Calculated properties

compound & symmetry & system & method & surface energy γ [J/m2] \\
\hline
Hf4CuAu3 & Pmm2 & (021) surface & PBEsol & 1.8 \\